Relaxed structures from a DFT study of SiMe3(NHSiMe3) adsorbed on bare Ti(0001)

They can include metastable forms and reference structures, such as a clean host or a free molecule. Learned potentials proposed many of the starting structures, and made any amorphous part.

A slab (C6H19NSi2Ti64, net moment 0.8 μB), relaxed in r2SCAN+rVV10 with the first 32 atoms held:
92
Lattice="11.7103 0 0 -5.8552 10.1414 0 0 0 31" pbc="T T F"
Ti 0 1.69 5
Ti 2.928 1.69 5
Ti 5.855 1.69 5
Ti 8.783 1.69 5
Ti -1.464 4.226 5
Ti 1.464 4.226 5
Ti 4.391 4.226 5
Ti 7.319 4.226 5
Ti -2.928 6.761 5
Ti 0 6.761 5
Ti 2.928 6.761 5
Ti 5.855 6.761 5
Ti -4.391 9.296 5
Ti -1.464 9.296 5
Ti 1.464 9.296 5
Ti 4.391 9.296 5
Ti 1.464 0.845 7.313
Ti 4.391 0.845 7.313
Ti 7.319 0.845 7.313
Ti 10.246 0.845 7.313
Ti 0 3.381 7.313
Ti 2.928 3.381 7.313
Ti 5.855 3.381 7.313
Ti 8.783 3.381 7.313
Ti -1.464 5.916 7.313
Ti 1.464 5.916 7.313
Ti 4.391 5.916 7.313
Ti 7.319 5.916 7.313
Ti -2.928 8.451 7.313
Ti 0 8.451 7.313
Ti 2.928 8.451 7.313
Ti 5.855 8.451 7.313
Ti 1.51 4.258 9.743
Ti -2.919 6.739 9.747
Ti 2.879 6.789 9.726
Ti 4.385 9.235 9.745
Ti -1.43 9.29 9.722
Ti 0.08 1.65 9.796
Ti 2.857 1.656 9.838
Ti 5.857 1.686 9.753
Ti 8.778 1.717 9.756
Ti -1.486 4.216 9.759
Ti 4.372 4.156 9.759
Ti 7.293 4.238 9.775
Ti -0.015 6.73 9.765
Ti 5.912 6.814 9.764
Ti 1.488 9.312 9.76
Ti -4.42 9.374 9.826
Ti 4.387 5.919 11.836
Ti 4.383 0.83 11.931
Ti 10.244 0.843 11.883
Ti 0.001 3.388 11.886
Ti 0.014 8.44 11.935
Ti -2.922 8.456 11.888
Ti 7.319 0.849 11.959
Ti 2.885 3.354 12.023
Ti 5.855 3.367 11.954
Ti 8.772 3.388 11.979
Ti -1.469 5.911 11.978
Ti 1.461 5.921 11.955
Ti 7.329 5.923 11.964
Ti 2.921 8.447 11.955
Ti 5.855 8.495 12.033
Ti 1.47 0.835 12.38
H 4.903 8.974 14.131
H 3.739 3.67 14.168
H 6.335 7.839 14.167
H 1.944 3.818 14.263
H 4.293 0.122 14.551
H 0.636 1.592 14.663
N 1.416 0.933 14.8
C 2.856 3.548 14.826
C 5.662 8.48 14.769
H 5.177 1.563 15.057
C 4.366 0.884 15.339
H 5.111 7.796 15.421
Si 2.774 1.832 15.562
H 2.971 4.316 15.596
H -2.978 8.393 15.679
Si -5.066 9.703 15.772
H 4.669 0.366 16.252
C -3.634 8.744 16.481
H 10.489 0.741 16.567
H -4.039 7.856 16.976
C 11.32 0.226 17.059
H -3.025 9.278 17.209
C 2.488 2.12 17.395
H 1.607 2.741 17.571
H 5.035 9.541 17.63
H 0.064 0.921 17.764
H 3.354 2.673 17.771
H 2.395 1.215 17.995

A slab (C6H19NSi2Ti64, net moment 0.7 μB), relaxed in r2SCAN+rVV10 with the first 32 atoms held:
92
Lattice="11.7103 0 0 -5.8552 10.1414 0 0 0 31" pbc="T T F"
Ti 0 1.69 5
Ti 2.928 1.69 5
Ti 5.855 1.69 5
Ti 8.783 1.69 5
Ti -1.464 4.226 5
Ti 1.464 4.226 5
Ti 4.391 4.226 5
Ti 7.319 4.226 5
Ti -2.928 6.761 5
Ti 0 6.761 5
Ti 2.928 6.761 5
Ti 5.855 6.761 5
Ti -4.391 9.296 5
Ti -1.464 9.296 5
Ti 1.464 9.296 5
Ti 4.391 9.296 5
Ti 1.464 0.845 7.313
Ti 4.391 0.845 7.313
Ti 7.319 0.845 7.313
Ti 10.246 0.845 7.313
Ti 0 3.381 7.313
Ti 2.928 3.381 7.313
Ti 5.855 3.381 7.313
Ti 8.783 3.381 7.313
Ti -1.464 5.916 7.313
Ti 1.464 5.916 7.313
Ti 4.391 5.916 7.313
Ti 7.319 5.916 7.313
Ti -2.928 8.451 7.313
Ti 0 8.451 7.313
Ti 2.928 8.451 7.313
Ti 5.855 8.451 7.313
Ti 5.864 6.742 9.745
Ti 0.045 6.779 9.722
Ti -1.457 9.238 9.747
Ti 4.359 9.27 9.715
Ti 0.086 1.659 9.827
Ti 2.868 1.671 9.808
Ti 5.878 1.7 9.753
Ti 8.768 1.696 9.752
Ti -1.442 4.152 9.759
Ti 4.394 4.208 9.76
Ti 1.439 4.25 9.758
Ti 7.353 4.253 9.771
Ti -2.982 6.818 9.759
Ti 2.935 6.754 9.764
Ti 1.461 9.318 9.774
Ti -4.355 9.385 9.826
Ti -1.465 5.919 11.836
Ti 4.407 0.835 11.891
Ti 10.257 0.824 11.889
Ti 2.924 3.394 11.937
Ti 5.869 3.389 11.949
Ti 1.465 5.926 11.95
Ti 5.853 8.478 11.884
Ti 7.325 0.845 11.983
Ti 0.018 3.354 12.017
Ti 8.777 3.365 11.963
Ti 4.395 5.921 11.953
Ti 7.309 5.926 11.965
Ti 0.009 8.446 11.953
Ti 2.92 8.445 11.967
Ti -2.933 8.486 12.033
Ti 1.496 0.863 12.377
H -3.801 7.908 14.136
H 0.16 4.233 14.19
H -2.117 8.62 14.16
H -0.856 2.749 14.269
H 3.507 2.969 14.594
H 0.427 0.508 14.677
N 1.384 0.862 14.814
C -0.178 3.405 14.844
C -2.998 8.332 14.768
H 2.69 4.442 15.116
C 2.878 3.398 15.385
H -2.658 7.517 15.415
Si 1.266 2.48 15.588
H -0.797 3.88 15.61
H 4.434 0.812 15.716
Si -3.59 9.777 15.781
H 3.473 3.392 16.301
C 3.799 0.405 16.509
H 6.101 8.598 16.555
H -1.486 9.753 17.001
C -4.755 9.064 17.056
H 3.626 1.19 17.244
C 0.858 2.36 17.416
H -0.117 1.896 17.58
H -4.249 8.279 17.623
H 0.798 3.384 17.8
H -5.141 9.796 17.765
H 1.596 1.83 18.018

A slab (C6H19NSi2Ti64, net moment 0.7 μB), relaxed in r2SCAN+rVV10 with the first 32 atoms held:
92
Lattice="11.7103 0 0 -5.8552 10.1414 0 0 0 31" pbc="T T F"
Ti 0 1.69 5
Ti 2.928 1.69 5
Ti 5.855 1.69 5
Ti 8.783 1.69 5
Ti -1.464 4.226 5
Ti 1.464 4.226 5
Ti 4.391 4.226 5
Ti 7.319 4.226 5
Ti -2.928 6.761 5
Ti 0 6.761 5
Ti 2.928 6.761 5
Ti 5.855 6.761 5
Ti -4.391 9.296 5
Ti -1.464 9.296 5
Ti 1.464 9.296 5
Ti 4.391 9.296 5
Ti 1.464 0.845 7.313
Ti 4.391 0.845 7.313
Ti 7.319 0.845 7.313
Ti 10.246 0.845 7.313
Ti 0 3.381 7.313
Ti 2.928 3.381 7.313
Ti 5.855 3.381 7.313
Ti 8.783 3.381 7.313
Ti -1.464 5.916 7.313
Ti 1.464 5.916 7.313
Ti 4.391 5.916 7.313
Ti 7.319 5.916 7.313
Ti -2.928 8.451 7.313
Ti 0 8.451 7.313
Ti 2.928 8.451 7.313
Ti 5.855 8.451 7.313
Ti 5.817 1.713 9.747
Ti -1.476 4.234 9.739
Ti 1.482 4.267 9.723
Ti 1.459 9.26 9.729
Ti 4.344 9.32 9.745
Ti 0.054 1.601 9.829
Ti 2.842 1.656 9.816
Ti 8.866 1.703 9.763
Ti 4.403 4.209 9.762
Ti 7.321 4.196 9.774
Ti 5.86 6.738 9.754
Ti -2.947 6.769 9.767
Ti 0.007 6.754 9.767
Ti 2.948 6.757 9.772
Ti -1.43 9.276 9.75
Ti -4.356 9.362 9.816
Ti 4.36 0.84 11.936
Ti 7.327 0.847 11.856
Ti 0.026 3.369 11.874
Ti 2.905 3.375 11.92
Ti -1.458 5.918 11.947
Ti 2.921 8.445 11.948
Ti 5.844 8.45 11.887
Ti 10.275 0.831 12.043
Ti 5.853 3.386 11.972
Ti 8.798 3.387 11.956
Ti 1.469 5.922 11.977
Ti 4.387 5.901 11.972
Ti 7.318 5.905 11.961
Ti 0.014 8.446 11.959
Ti -2.912 8.451 11.959
Ti 1.469 0.815 12.392
H 9.961 0.052 14.135
H 10.231 1.865 14.134
H 5.037 0.634 14.228
H -3.529 8.211 14.562
H 1.663 1.922 14.714
N 1.518 0.91 14.83
C 10.176 0.948 14.753
H 4.316 2.173 14.76
H -1.805 8.242 14.948
C 4.511 1.138 15.056
C -2.794 8.533 15.313
H 9.302 1.073 15.399
H 5.804 8.376 15.528
Si 2.983 0.231 15.629
Si 0.005 0.686 15.768
H 5.239 1.164 15.874
H -2.998 7.951 16.216
C 5.777 9.068 16.376
H -0.081 2.973 16.669
H 4.812 8.927 16.873
C -0.081 1.975 17.119
H 6.556 8.775 17.077
C 2.976 0.514 17.487
H 3.041 1.577 17.733
H -1.024 1.872 17.663
H 0.731 1.932 17.841
H 3.882 0.038 17.877
H 2.129 0.088 18.024

A slab (C6H19NSi2Ti64, net moment 0.7 μB), relaxed in r2SCAN+rVV10 with the first 32 atoms held:
92
Lattice="11.7103 0 0 -5.8552 10.1414 0 0 0 31" pbc="T T F"
Ti 0 1.69 5
Ti 2.928 1.69 5
Ti 5.855 1.69 5
Ti 8.783 1.69 5
Ti -1.464 4.226 5
Ti 1.464 4.226 5
Ti 4.391 4.226 5
Ti 7.319 4.226 5
Ti -2.928 6.761 5
Ti 0 6.761 5
Ti 2.928 6.761 5
Ti 5.855 6.761 5
Ti -4.391 9.296 5
Ti -1.464 9.296 5
Ti 1.464 9.296 5
Ti 4.391 9.296 5
Ti 1.464 0.845 7.313
Ti 4.391 0.845 7.313
Ti 7.319 0.845 7.313
Ti 10.246 0.845 7.313
Ti 0 3.381 7.313
Ti 2.928 3.381 7.313
Ti 5.855 3.381 7.313
Ti 8.783 3.381 7.313
Ti -1.464 5.916 7.313
Ti 1.464 5.916 7.313
Ti 4.391 5.916 7.313
Ti 7.319 5.916 7.313
Ti -2.928 8.451 7.313
Ti 0 8.451 7.313
Ti 2.928 8.451 7.313
Ti 5.855 8.451 7.313
Ti 5.821 1.715 9.745
Ti -1.477 4.235 9.738
Ti 1.483 4.269 9.723
Ti -1.432 9.273 9.75
Ti 1.458 9.263 9.73
Ti 4.345 9.322 9.745
Ti 0.054 1.601 9.829
Ti 2.84 1.66 9.814
Ti 8.866 1.704 9.763
Ti 4.404 4.209 9.762
Ti 7.321 4.199 9.774
Ti 5.86 6.739 9.754
Ti -2.948 6.773 9.768
Ti 0.009 6.755 9.767
Ti 2.947 6.758 9.772
Ti -4.353 9.364 9.818
Ti 4.361 0.842 11.927
Ti 7.328 0.848 11.859
Ti 0.026 3.371 11.872
Ti 2.905 3.377 11.921
Ti -1.458 5.92 11.946
Ti 2.921 8.447 11.947
Ti 5.845 8.453 11.887
Ti 10.275 0.832 12.044
Ti 5.853 3.386 11.973
Ti 8.797 3.388 11.955
Ti 1.47 5.924 11.978
Ti 4.387 5.902 11.972
Ti 7.318 5.907 11.962
Ti 0.014 8.448 11.96
Ti -2.912 8.453 11.966
Ti 1.471 0.82 12.392
H 9.96 0.062 14.136
H 10.235 1.873 14.13
H 5.039 0.717 14.233
H -3.543 8.234 14.588
H 1.659 1.939 14.709
N 1.521 0.927 14.828
C 10.178 0.958 14.752
H 4.314 2.23 14.823
H -1.8 8.292 14.874
C 4.512 1.185 15.08
C -2.772 8.564 15.298
H 9.306 1.089 15.399
H 5.796 8.388 15.508
Si 2.988 0.258 15.63
Si 0.008 0.695 15.765
H 5.242 1.181 15.897
H -2.911 7.973 16.208
C 5.786 9.072 16.363
H -0.085 2.977 16.678
H 4.831 8.929 16.877
H 6.579 8.77 17.046
C -0.085 1.977 17.122
C 2.967 0.527 17.49
H 3.021 1.587 17.745
H -1.029 1.868 17.662
H 0.724 1.932 17.848
H 3.874 0.055 17.882
H 2.121 0.089 18.019

A slab (C6H19NSi2Ti64, net moment 12.9 μB), relaxed in r2SCAN+rVV10 with the first 32 atoms held:
92
Lattice="11.7103 0 0 -5.8552 10.1414 0 0 0 31" pbc="T T F"
Ti 0 1.69 5
Ti 2.928 1.69 5
Ti 5.855 1.69 5
Ti 8.783 1.69 5
Ti -1.464 4.226 5
Ti 1.464 4.226 5
Ti 4.391 4.226 5
Ti 7.319 4.226 5
Ti -2.928 6.761 5
Ti 0 6.761 5
Ti 2.928 6.761 5
Ti 5.855 6.761 5
Ti -4.391 9.296 5
Ti -1.464 9.296 5
Ti 1.464 9.296 5
Ti 4.391 9.296 5
Ti 1.464 0.845 7.313
Ti 4.391 0.845 7.313
Ti 7.319 0.845 7.313
Ti 10.246 0.845 7.313
Ti 0 3.381 7.313
Ti 2.928 3.381 7.313
Ti 5.855 3.381 7.313
Ti 8.783 3.381 7.313
Ti -1.464 5.916 7.313
Ti 1.464 5.916 7.313
Ti 4.391 5.916 7.313
Ti 7.319 5.916 7.313
Ti -2.928 8.451 7.313
Ti 0 8.451 7.313
Ti 2.928 8.451 7.313
Ti 5.855 8.451 7.313
Ti 0.044 1.615 9.646
Ti 5.83 1.664 9.597
Ti 7.362 4.14 9.595
Ti 8.843 1.763 9.66
Ti -1.524 4.293 9.714
Ti 1.488 4.253 9.693
Ti -2.864 6.83 9.652
Ti 5.768 6.762 9.703
Ti 4.352 9.282 9.734
Ti 2.914 1.782 9.764
Ti 4.375 4.295 9.774
Ti 1.487 9.229 9.801
Ti -1.437 9.259 9.762
Ti 0.034 6.778 9.919
Ti -4.355 9.21 9.891
Ti 3.005 6.764 10.033
Ti -0.071 3.333 11.75
Ti 7.344 5.857 11.667
Ti 4.404 0.903 11.838
Ti 7.35 0.937 11.79
Ti 10.238 0.917 11.815
Ti 5.938 3.328 11.765
Ti 1.48 0.849 11.942
Ti 8.761 3.375 11.938
Ti 2.954 3.465 12.133
Ti -1.575 5.888 12.052
Ti 5.737 8.354 12.12
Ti 1.447 5.8 12.2
Ti -2.774 8.377 12.171
Ti 0.047 8.53 12.31
Ti 4.57 5.775 12.442
Ti 2.893 8.556 12.367
H 1.193 4.004 12.85
H -3.198 6.541 12.831
H 6.244 6.618 12.89
H 4.427 9.604 12.883
H 4.716 3.903 12.97
H -1.441 9.605 12.955
H 1.455 9.7 13.028
C -1.349 7.45 13.54
C 2.944 5.031 13.596
N 1.437 7.363 13.64
C 4.332 7.571 13.587
H -2.179 7.763 14.211
H 2.864 4.235 14.354
Si 2.931 6.687 14.359
H 4.985 7.998 14.366
Si 0.028 7.204 14.724
H 0.223 4.708 14.955
C -0.101 5.539 15.585
H 0.18 9.528 15.585
H -1.165 5.383 15.792
C 0.028 8.544 16.032
C 3.095 6.78 16.213
H 0.429 5.487 16.537
H 4.061 6.332 16.457
H 3.117 7.822 16.537
H -0.942 8.556 16.539
H 2.325 6.251 16.77
H 0.794 8.386 16.793

The free adsorbate (C6H19NSi2), relaxed in r2SCAN+rVV10:
28
C6H19NSi2
Si 0.962 1.23 -0.265
C 2.607 0.371 -0.507
H 2.752 0.093 -1.553
H 3.438 1.017 -0.213
H 2.672 -0.542 0.089
C 0.918 2.781 -1.306
H 1.001 2.547 -2.37
H 1.748 3.446 -1.054
H -0.01 3.337 -1.156
C 0.785 1.667 1.546
H 0.781 0.778 2.181
H -0.144 2.21 1.731
H 1.614 2.296 1.879
C -1.992 -2.113 -1.346
Si -1.096 -1.148 -0.02
C 0.23 -2.206 0.767
C -2.322 -0.649 1.304
N -0.359 0.229 -0.769
H -2.752 -1.499 -1.837
H -2.502 -2.982 -0.924
H -1.302 -2.469 -2.113
H 0.945 -2.563 0.023
H 0.79 -1.661 1.531
H -0.213 -3.078 1.253
H -2.789 -1.522 1.767
H -3.118 -0.027 0.887
H -1.837 -0.074 2.096
H -0.808 0.532 -1.622

A slab (C6H19NSi2Ti64, net moment 10.3 μB), relaxed in rev-vdW-DF2 with the first 32 atoms held:
92
Lattice="11.6682 0 0 -5.8341 10.1049 0 0 0 30.8884" pbc="T T F"
Ti 0 1.684 4.982
Ti 2.917 1.684 4.982
Ti 5.834 1.684 4.982
Ti 8.751 1.684 4.982
Ti -1.459 4.211 4.982
Ti 1.459 4.211 4.982
Ti 4.375 4.211 4.982
Ti 7.293 4.211 4.982
Ti -2.917 6.737 4.982
Ti 0 6.737 4.982
Ti 2.917 6.737 4.982
Ti 5.834 6.737 4.982
Ti -4.375 9.262 4.982
Ti -1.459 9.262 4.982
Ti 1.459 9.262 4.982
Ti 4.375 9.262 4.982
Ti 1.459 0.842 7.287
Ti 4.375 0.842 7.287
Ti 7.293 0.842 7.287
Ti 10.209 0.842 7.287
Ti 0 3.369 7.287
Ti 2.918 3.369 7.287
Ti 5.834 3.369 7.287
Ti 8.751 3.369 7.287
Ti -1.459 5.895 7.287
Ti 1.459 5.895 7.287
Ti 4.375 5.895 7.287
Ti 7.293 5.895 7.287
Ti -2.917 8.421 7.287
Ti 0 8.421 7.287
Ti 2.918 8.421 7.287
Ti 5.834 8.421 7.287
Ti 0.047 1.656 9.648
Ti 5.876 1.687 9.649
Ti 1.529 4.248 9.641
Ti 2.843 6.785 9.596
Ti 4.38 9.193 9.641
Ti -1.438 9.253 9.641
Ti 2.803 1.7 9.735
Ti 8.744 1.697 9.698
Ti 4.322 4.086 9.678
Ti -1.471 4.218 9.698
Ti 7.214 4.26 9.666
Ti -2.902 6.698 9.654
Ti -0.034 6.709 9.687
Ti 5.923 6.843 9.69
Ti 1.467 9.303 9.683
Ti -4.427 9.367 9.726
Ti 4.36 5.894 11.65
Ti 10.316 0.808 11.755
Ti 4.316 0.86 11.762
Ti 0.091 3.306 11.751
Ti 5.819 3.341 11.819
Ti 8.716 3.39 11.843
Ti 1.499 5.882 11.799
Ti 7.321 5.911 11.844
Ti 0.011 8.418 11.825
Ti 2.948 8.398 11.797
Ti -2.957 8.458 11.759
Ti 7.286 0.84 11.874
Ti -1.467 5.902 11.886
Ti 2.856 3.335 12.111
Ti 5.855 8.512 12.062
Ti 1.5 0.846 12.432
H 3.856 3.618 14.032
H 4.864 8.86 14.006
H 2.014 3.875 14.086
H 6.429 7.827 14.066
H 0.624 1.652 14.526
C 5.676 8.423 14.644
H 4.408 0.223 14.7
N 1.404 0.978 14.708
C 2.929 3.571 14.663
H 5.168 7.693 15.297
H 5.184 1.631 15.441
H 3.063 4.383 15.396
C 4.335 0.936 15.539
Si 2.736 1.906 15.525
Si -5.147 9.734 15.685
H -3.034 8.447 15.911
H 10.253 0.844 16.161
H 4.463 0.374 16.476
C -3.794 8.83 16.612
C 11.023 0.359 16.783
H -4.253 7.958 17.105
C 2.244 2.351 17.289
H 1.342 2.983 17.308
H -3.287 9.42 17.386
H 4.692 9.664 17.354
H -0.267 1.102 17.497
H 3.066 2.94 17.728
H 2.073 1.486 17.944

A slab (C6H19NSi2Ti64, net moment 3.6 μB), relaxed in vdW-DF2 with the first 32 atoms held:
92
Lattice="11.8977 0 0 -5.9488 10.3037 0 0 0 31.496" pbc="T T F"
Ti 0 1.717 5.08
Ti 2.975 1.717 5.08
Ti 5.949 1.717 5.08
Ti 8.924 1.717 5.08
Ti -1.487 4.294 5.08
Ti 1.487 4.294 5.08
Ti 4.461 4.294 5.08
Ti 7.436 4.294 5.08
Ti -2.975 6.869 5.08
Ti 0 6.869 5.08
Ti 2.975 6.869 5.08
Ti 5.949 6.869 5.08
Ti -4.461 9.445 5.08
Ti -1.487 9.445 5.08
Ti 1.487 9.445 5.08
Ti 4.461 9.445 5.08
Ti 1.487 0.859 7.43
Ti 4.461 0.859 7.43
Ti 7.436 0.859 7.43
Ti 10.41 0.859 7.43
Ti 0 3.435 7.43
Ti 2.975 3.435 7.43
Ti 5.949 3.435 7.43
Ti 8.924 3.435 7.43
Ti -1.487 6.011 7.43
Ti 1.487 6.011 7.43
Ti 4.461 6.011 7.43
Ti 7.436 6.011 7.43
Ti -2.975 8.586 7.43
Ti 0 8.586 7.43
Ti 2.975 8.586 7.43
Ti 5.949 8.586 7.43
Ti 4.502 4.264 9.844
Ti 1.469 4.364 9.821
Ti -1.43 9.425 9.83
Ti 4.418 9.4 9.833
Ti 2.895 1.638 9.893
Ti 0.091 1.696 9.88
Ti 5.907 1.754 9.868
Ti 8.924 1.756 9.882
Ti -1.514 4.258 9.885
Ti 7.431 4.287 9.865
Ti -2.994 6.869 9.857
Ti 0 6.877 9.882
Ti 2.947 6.866 9.855
Ti 5.997 6.92 9.895
Ti -4.5 9.543 9.89
Ti 1.476 9.453 9.865
Ti 4.39 0.817 12.033
Ti 10.515 0.843 11.999
Ti 7.423 0.861 12.048
Ti 0.079 3.372 12.02
Ti 2.923 3.384 11.96
Ti 4.452 5.99 12.001
Ti -2.993 8.676 11.996
Ti 5.973 3.442 12.092
Ti 8.911 3.445 12.127
Ti -1.492 6.007 12.06
Ti 1.493 6.018 12.092
Ti 7.471 5.98 12.075
Ti 0.005 8.584 12.1
Ti 2.954 8.579 12.054
Ti 5.97 8.721 12.073
Ti 1.512 0.868 12.795
H 6.425 8.084 14.441
H 2.264 4.153 14.634
H 4.535 1.867 14.775
H 4.931 9.009 14.791
H 0.467 1.506 15.138
C 5.824 8.556 15.231
N 1.343 0.99 15.309
C 2.045 3.923 15.68
C 4.268 1.702 15.822
H 0.985 4.14 15.848
H 5.49 7.745 15.888
H -2.842 8.686 15.897
H 4.488 0.658 16.061
Si 2.476 2.158 16.179
Si -5.058 9.779 16.241
H 2.628 4.618 16.295
H 4.928 2.332 16.429
C -3.467 8.911 16.767
H -3.726 7.957 17.238
H 10.843 0.564 17.373
H -2.865 9.477 17.481
C 5.712 10.217 17.703
C 2.272 2.14 18.07
H 5.257 9.297 18.081
H 1.274 2.454 18.385
H 0.267 0.402 18.535
H 2.499 1.185 18.546
H 2.983 2.875 18.464

A slab (C6H19NSi2Ti64, net moment 9.1 μB), relaxed in rev-vdW-DF2 with the first 32 atoms held:
92
Lattice="11.6682 0 0 -5.8341 10.1049 0 0 0 30.8884" pbc="T T F"
Ti 0 1.684 4.982
Ti 2.917 1.684 4.982
Ti 5.834 1.684 4.982
Ti 8.751 1.684 4.982
Ti -1.459 4.211 4.982
Ti 1.459 4.211 4.982
Ti 4.375 4.211 4.982
Ti 7.293 4.211 4.982
Ti -2.917 6.737 4.982
Ti 0 6.737 4.982
Ti 2.917 6.737 4.982
Ti 5.834 6.737 4.982
Ti -4.375 9.262 4.982
Ti -1.459 9.262 4.982
Ti 1.459 9.262 4.982
Ti 4.375 9.262 4.982
Ti 1.459 0.842 7.287
Ti 4.375 0.842 7.287
Ti 7.293 0.842 7.287
Ti 10.209 0.842 7.287
Ti 0 3.369 7.287
Ti 2.918 3.369 7.287
Ti 5.834 3.369 7.287
Ti 8.751 3.369 7.287
Ti -1.459 5.895 7.287
Ti 1.459 5.895 7.287
Ti 4.375 5.895 7.287
Ti 7.293 5.895 7.287
Ti -2.917 8.421 7.287
Ti 0 8.421 7.287
Ti 2.918 8.421 7.287
Ti 5.834 8.421 7.287
Ti 0.063 1.577 9.546
Ti 5.754 1.637 9.524
Ti 7.334 4.075 9.534
Ti 8.851 1.793 9.57
Ti -1.56 4.311 9.645
Ti 1.491 4.273 9.629
Ti -2.856 6.845 9.586
Ti 5.755 6.756 9.633
Ti 2.879 1.818 9.656
Ti 4.374 4.299 9.729
Ti -1.43 9.232 9.683
Ti 1.492 9.181 9.73
Ti 4.324 9.265 9.672
Ti 0.034 6.762 9.825
Ti -4.307 9.217 9.819
Ti 3.005 6.768 9.943
Ti 7.36 0.945 11.645
Ti -0.062 3.328 11.611
Ti 7.33 5.794 11.555
Ti 4.309 0.895 11.726
Ti 10.201 0.934 11.706
Ti 5.933 3.273 11.691
Ti 1.483 0.908 11.843
Ti 8.742 3.341 11.959
Ti -1.558 5.866 11.962
Ti 5.741 8.328 12.016
Ti 2.936 3.456 12.079
Ti 1.451 5.802 12.109
Ti -2.748 8.372 12.103
Ti 0.059 8.518 12.219
Ti 2.904 8.558 12.302
Ti 4.598 5.73 12.384
H -3.185 6.521 12.725
H 1.164 4.007 12.762
H 6.269 6.6 12.797
H 4.47 9.591 12.793
H 4.713 3.856 12.912
H -1.422 9.592 12.88
H 1.448 9.702 12.922
C 2.937 5.017 13.531
C -1.349 7.442 13.458
C 4.357 7.553 13.498
N 1.452 7.371 13.554
H -2.197 7.756 14.123
H 2.826 4.204 14.283
Si 2.95 6.68 14.289
H 5.029 7.995 14.266
Si 0.035 7.208 14.65
H 0.127 4.696 14.836
C -0.098 5.534 15.513
H 0.204 9.551 15.488
H -1.155 5.431 15.813
C 0.036 8.567 15.952
C 3.128 6.803 16.152
H 0.515 5.437 16.419
H 4.106 6.359 16.395
H 3.146 7.858 16.462
H -0.945 8.595 16.453
H 2.36 6.273 16.724
H 0.801 8.41 16.725

A slab (C6H19NSi2Ti64, net moment 2.1 μB), relaxed in vdW-DF2 with the first 32 atoms held:
92
Lattice="11.8977 0 0 -5.9488 10.3037 0 0 0 31.496" pbc="T T F"
Ti 0 1.717 5.08
Ti 2.975 1.717 5.08
Ti 5.949 1.717 5.08
Ti 8.924 1.717 5.08
Ti -1.487 4.294 5.08
Ti 1.487 4.294 5.08
Ti 4.461 4.294 5.08
Ti 7.436 4.294 5.08
Ti -2.975 6.869 5.08
Ti 0 6.869 5.08
Ti 2.975 6.869 5.08
Ti 5.949 6.869 5.08
Ti -4.461 9.445 5.08
Ti -1.487 9.445 5.08
Ti 1.487 9.445 5.08
Ti 4.461 9.445 5.08
Ti 1.487 0.859 7.43
Ti 4.461 0.859 7.43
Ti 7.436 0.859 7.43
Ti 10.41 0.859 7.43
Ti 0 3.435 7.43
Ti 2.975 3.435 7.43
Ti 5.949 3.435 7.43
Ti 8.924 3.435 7.43
Ti -1.487 6.011 7.43
Ti 1.487 6.011 7.43
Ti 4.461 6.011 7.43
Ti 7.436 6.011 7.43
Ti -2.975 8.586 7.43
Ti 0 8.586 7.43
Ti 2.975 8.586 7.43
Ti 5.949 8.586 7.43
Ti 0.059 1.623 9.733
Ti 5.877 1.66 9.717
Ti 9.018 1.823 9.749
Ti 7.474 4.159 9.712
Ti 2.939 1.876 9.84
Ti -1.585 4.403 9.835
Ti 1.522 4.362 9.822
Ti 5.874 6.896 9.822
Ti -2.918 6.974 9.77
Ti 4.455 4.386 9.929
Ti -1.462 9.408 9.874
Ti 1.531 9.366 9.923
Ti 4.425 9.437 9.866
Ti 0.041 6.892 10.032
Ti -4.399 9.392 10.026
Ti 3.057 6.904 10.17
Ti -0.069 3.4 11.848
Ti 7.471 5.897 11.785
Ti 4.366 0.924 11.947
Ti 7.514 0.969 11.883
Ti 10.401 0.956 11.931
Ti 6.054 3.334 11.917
Ti 1.525 0.936 12.055
Ti 8.918 3.409 12.158
Ti -1.588 5.994 12.207
Ti 2.992 3.541 12.35
Ti 5.833 8.485 12.274
Ti 1.469 5.91 12.376
Ti -2.77 8.565 12.363
Ti 0.058 8.693 12.446
Ti 2.965 8.754 12.585
Ti 4.714 5.821 12.679
H -3.259 6.719 12.892
H 1.175 4.08 12.997
H 6.393 6.725 13.018
H 4.575 9.81 13.031
H -1.428 9.819 13.112
H 4.837 3.909 13.155
H 1.461 9.892 13.156
C -1.331 7.577 13.747
C 3.017 5.13 13.833
C 4.407 7.687 13.795
N 1.488 7.475 13.885
H -2.201 7.86 14.38
H 5.083 8.131 14.545
H 2.894 4.315 14.567
Si 3.009 6.797 14.609
Si 0.047 7.401 14.971
H 0.179 4.896 15.364
H 0.225 9.787 15.743
C -0.12 5.771 15.947
H -1.182 5.652 16.188
C 0.062 8.823 16.23
C 3.193 6.878 16.49
H 4.206 6.537 16.722
H -0.904 8.868 16.745
H 0.432 5.772 16.889
H 3.093 7.904 16.851
H 2.491 6.243 17.029
H 0.834 8.689 16.993
